Simulation summary

HSE06@PBE run on kyanite (Al2SiO5), -3% uniaxial strain along [001] finished: theoretical smallest direct gap = 7.989 eV; vs experimental value: unstrained Al2SiO5 (kyanite, P-1): band gap 9.4 eV (300 K, normal-incidence specular reflectance)
GFN1-xTB (tight binding) run on SnSi11 in C2 finished: lowest zone-centre optic mode frequency (negative when imaginary) = 78.38 cm-1
DFT (PBE) run on LiGeNbO5 in Pnma, -0.5% uniaxial strain along [100] finished: ΔE vs. the undeformed cell = 0.152 meV atom⁻¹, uniaxial stress (+ tensile, − compressive) = -0.527 GPa
PBE+D3(BJ) run on Hf4S3Se3Te2 in Pm finished: theoretical electronic band gap = 0.00 eV
HSE03 run on HfZrTiSiO8 in I-4m2, +2% biaxial strain in the (110) plane, other dimensions held finished: theoretical electronic band gap = 4.88 eV
DFT (PBE) run on Cr3Os5B2 in P4/mbm finished: atomic volume = 12.4 Å³/atom
SevenNet-0 (machine-learned potential) run on Cd2Hg2SeTe3 in Pmm2 finished: G_VRH = 9.76 GPa, Young's modulus E in the Hill approximation = 26.86 GPa
DFT (PBEsol) run on Ru3AuAlB7 in Pm, +1% biaxial strain in the (001) plane finished: atomic volume = 10.1 Å³/atom
rigid-ion Morse (force field) run on Ba2TiSnO6 in P4/mmm, -2.25% biaxial strain in the (110) plane, other dimensions held finished: ΔE vs. the undeformed cell = 17.44 meV atom⁻¹, mean biaxial stress (tension positive) = -9.768 GPa
DFT-LDA run on AgInHf2O6 in P4/mmm (remark: doubtful) finished: density of states within about 0.2 eV of the Fermi energy = 0.199 states/eV per atom
PET-OMat-S (machine-learned potential) run on Sc2Ni2SnSe in R3m finished: G_VRH = 48.08 GPa, Young's modulus E in the Hill approximation = 123.2 GPa, C11 = 157.8 GPa, C12 = 67.66 GPa, C13 = 55.49 GPa, C33 = 173.5 GPa
DFT-LDA run on rutile-type ZrO2 in P42/mnm finished: theoretical electronic band gap = 3.53 eV; vs experimental value: ZrO2 (phase not stated): band gap 5.8 eV